{"formula": "HfMg₂N₃", "sg": "No. 12", "xc": "r²SCAN", "remark": "the magnetic order is undecided", "largest atomic moment [μB]": 0.18, "magnetisation [T]": 0.10, "size of the spin polarisation at Fermi level [%]": 32, "lead of parallel spins over the best other order [meV per magnetic atom]": 1}
{"formula": "Ti₁₆N₁₇", "sg": "No. 187", "xc": "r2SCAN+rVV10", "density [g/cm³]": 5.34, "energy above competing phases [meV/atom]": 72, "cohesive energy [eV/atom]": 6.77, "states at Fermi level [per eV per atom]": 0.37}
{"formula": "ZrScC", "sg": "No. 216", "xc": "r²SCAN", "volume [Å³ per atom]": 17.4}
{"formula": "Pa₄Cu₂O₁₁", "sg": "No. 15", "xc": "HSE06", "computed least direct gap [eV]": 3.49, "computed band gap with spin-orbit coupling [eV]": 3.32, "density [g/cm³]": 7.58, "energy above competing phases [meV/atom]": 26}
{"formula": "Er3Zn4Si4", "sg": "P-3m1", "xc": "r2SCAN, with faces that a learned potential relaxed and DFT didn't", "formation energy of a 5 nm particle, from slabs that a learned potential relaxed and DFT didn't [eV per atom]": -0.354}
{"formula": "SnSb₂O₆Te", "sg": "No. 12", "xc": "r²SCAN", "formation energy [eV per atom]": -1.29}
{"formula": "Ta₂Hf₂Y₃LaN₁₀", "sg": "No. 1", "xc": "TASK", "computed excess of the least direct gap over the band gap in TASK [eV]": 0.27}
{"formula": "In₃₁GdO₄₈", "sg": "No. 148", "xc": "r2SCANh", "remark": "the magnetic order is undecided", "largest atomic moment [μB]": 6.87, "magnetisation [T]": 0.08}
{"formula": "TaNi₂K₃O₆", "sg": "No. 12", "case": "(101̄) facet", "xc": "r2SCAN+U", "surface energy [J/m²]": 0.56}
{"formula": "V₃LaCa₄O₁₃", "sg": "No. 11", "case": "element: O", "xc": "r2SCAN+U", "energy of a vacancy of O in a face [eV]": 4.96}
{"formula": "Be₃ZnSe₄", "sg": "No. 31", "case": "(010) facet", "xc": "r²SCAN", "surface energy [J/m²]": 0.46}
{"formula": "ordered Zr₀.₅Ti₀.₅SnO₃", "sg": "No. 146", "xc": "HSE06", "computed least direct gap [eV]": 3.26, "computed band gap with spin-orbit coupling [eV]": 2.78, "density [g/cm³]": 4.26, "energy above competing phases [meV/atom]": 71}
{"formula": "Sm₂Pr₃Ge₃", "sg": "No. 83", "xc": "r²SCAN", "shear modulus [GPa]": 15, "Young's modulus [GPa]": 41}
{"formula": "Hf₇AsO₁₆", "sg": "No. 1", "case": "(011) facet", "xc": "r²SCAN", "surface energy [J/m²]": 1.14}
{"formula": "NiZrSi", "sg": "No. 62", "case": "(101) facet", "xc": "RPBE", "remark": "on (101), next to Ni and Zr", "barrier to splitting gaseous N2 in RPBE [eV]": 0.40}
{"formula": "Th2MoO5", "sg": "I4/m", "case": "(121) surface", "xc": "r²SCAN", "surface energy [J/m²]": 1.06}